Computed values

At the DFT (PBE) level, Li₈MnZnSi₃ (lithium manganese zinc silicide) (space group R3c, #161) shows a largest on-site spin moment of 3.540 μ_B. At the DFT (PBEsol) level, ordered Ru₂Ge₀.₅Sn₀.₅ (space group P6̄m2, #187) shows an atomic volume of 14.7 Å^3/atom. According to DFT (r2SCAN), ScIn2N3 (space group Cmc21) (-0.5% uniaxial strain along [001]) has a longest In bond length in the first coordination shell of 2.178 Å and an average transverse strain of 0.160 %. According to DFT (r2SCAN), 2H-SiC (space group P6₃mc, #186) (+0.5% biaxial strain parallel to (0001)) has a theoretical smallest valence-to-conduction band gap at the same k-point of 4.334 eV. Experimentally, unstrained SiC (cubic, F-43m) has a smallest direct gap of 6.0 eV (300 K).